Simulation summary

O3-potassium chromium disulfide, (112̄0) surface, film thickness 5.4 Å; CHGNet 0.3.0 (machine-learned potential); surface energy: 0.25 J/m2
Cu3Ni (Pm-3m), (111) surface, 4.1 Å film; MACE-MPA-0 (machine-learned potential); surface energy: 1.40 J/m2
ZrSiC2 (P63mc), (10-10) surface, 5.9 Å film; MACE-MPA-0 (machine-learned potential); surface energy: 1.14 J/m2
ZnHgSSe (P3m1), (112̄0) surface, film thickness 8.1 Å; optB88-vdW (remark: doubtful: it includes the strain energy of another functional's geometry); surface energy: 0.36 J/m2
GaIn₂As₂Sb (Imm2), (100) surface, film thickness 8.6 Å; PBEsol; surface energy: 0.54 J/m2
TiZrSi₂ (P2₁/m), (010) surface, film thickness 7.4 Å; PBEsol; surface energy: 2.07 J/m2
TaW (Cmmm), (010) surface, 13.8 Å film; PET-OMAD-S (machine-learned potential); surface energy: 2.97 J/m2
zincblende mercuric selenide (F4̄3m), (110) surface, film thickness 17.4 Å; PET-OMAD-S (machine-learned potential); surface energy: 0.18 J/m2